First-principles data

Q: What does RPBE//rev-vdW-DF2 give for the H-transfer step from adsorbed Mo(OH) to the Mo(110) surface, Mo(OH)* → MoO* + H* (remark: this method puts whole depositions too far uphill)?
A: The ΔE_rxn (species adsorbed separately) is -0.83 eV.

Q: What does rev-vdW-DF2 give for dissociation of adsorbed CH3C(O)CHC(C)O into CH3C(O)CHCC* and O* on Si-terminated CoSi2(111) (remark: not checked against measurements; the surface itself rearranges)?
A: The ΔE_rxn (species adsorbed separately) is 0.28 eV.